First-principles data

(2×1) phase of Cl-covered Ge(001), reaction H2(g) + Cl* → H* + HCl(g) (exchange with a surface group; the two bonds swap partners) at a surface Sn atom next to Ge, 2.56 nm² cell | r2SCAN+rVV10 | transition-state interatomic distance of the H–Sn bond made in the reaction: 1.93 angstrom | transition-state interatomic distance of the H–Cl bond made in the reaction: 1.58 angstrom | TS bond length of the H–H bond that is cleaved: 1.01 angstrom | d(Sn–Cl) at the TS (bond cleaved): 2.75 angstrom | lower limit of the transition-state imaginary frequency: 1055 cm-1